Computed values

GePd2Si [Pmn21, orthorhombic]
functional: MACE-MPA-0 (machine-learned potential)
bulk modulus: 124 GPa

Pb3S2Se3Sn2 [Cm, monoclinic]
functional: PET-OMat-S (machine-learned potential)
bulk modulus: 36 GPa